| crystal | space group | functional | result | experimental value |
|---|---|---|---|---|
| stannite-type ZnCu$_{2}$SiTe$_{4}$ | - | DFT (r2SCAN) | electronic permittivity 11.11 | - |
| LaCO(201) slab | C2/m | r²SCAN+rVV10 | surface energy 0.78 J/m² | - |
| Li$_{2}$SiS$_{3}$ | Cmc2$_{1}$ | AMSET without the carriers' screening of phonons (r²SCAN's bands fitted to HSE06's, with spin-orbit coupling) | share of polar phonons in the pure crystal's scattering of holes at 600 K 88 %; ratio of the best axis's peak power factor with holes at 600 K by AMSET to the worst axis's at that doping 2.5; peak power factor with holes at 600 K by AMSET along the best axis 10.3 μW/(cm K²); conductivity with 10¹⁹ holes per cm³ at 600 K by AMSET 5 S/cm; mobility with 10¹⁹ holes per cm³ at 600 K by AMSET 3 cm²/(V s) | - |
| Nb$_{8}$LaO$_{14}$ | Pbam | DFT (r2SCAN) | energy of formation -2.78 eV per atom | - |
| AlAgTeS | I2$_{1}$2$_{1}$2$_{1}$ | DFT (r2SCAN) | energy of formation -0.64 eV per atom | - |
| SnLi$_{4}$Se$_{4}$ | Pnma | r²SCAN+rVV10 | static permittivity 10.0 | - |
| CuPt-ordered GaAlAs2 | R3m | DFT (r2SCAN) | electronic permittivity 9.72 | - |
| Cd$_{3}$HgTe$_{4}$ | I$\bar{4}$2m | hybrid DFT (HSE06) | theoretical band gap 1.08 eV | Cd0.75Hg0.25Te (alloy, F-43m): optical gap = 1.15 eV (film, electrodeposited as x = 0.72, annealed at 300 C with Hg loss, optical absorption) |